Compound; Space group; Case; Method; Result
ordered Ga0.5In0.5As0.5Sb0.5; No. 160; +1.5% uniaxial strain along [0001]; revTPSS; V/N 29.0 Å³/atom
LaThW2B8; No. 38; -1.5% biaxial strain in the (001) plane; r2SCAN meta-GGA; "lattice parameter along the a axis 3.691 Å; unit-cell edge length b 7.444 Å; unit cell dimension c 9.792 Å; calculated density 10.19 g cm⁻³; mean NN distance 2.049 Å; shortest B–X distance (X in the first shell) 1.744 Å"